DFT results

formula, symmetry, case, theory, remark, isotropic ¹³C hyperfine coupling constant [MHz], dipolar ¹³C hyperfine coupling constant T (A∥ = a_iso + 2T) [MHz]
C, #227, "C-As pair (C(i)–As(C)), charge 0, spin 1/2, about Cs symmetry, nucleus: C with 4 C at 1.45 to 1.59 Å, 2.27 Å from the atom with the most spin, mean of 2 alike", r2SCAN on HSE06 geometries, its atoms moved far from the named sites; in a test radical the isotropic part was over 25% off the all-electron value, 32.4, 3.56